DD-RSH-CAM gives a B atom occupying a Ge lattice site (B_{Ge}) in α-germanium(II) selenide a distance from the B atom to its nearest neighbour, Se (charge +1) of 1.94 Å, a displacement of the B atom from the lattice site (charge +1) of 1.18 Å, a distance from the B atom to its nearest neighbour, Se (charge -1) of 2.01 Å and a displacement of the B atom from the lattice site (charge -1) of 1.68 Å.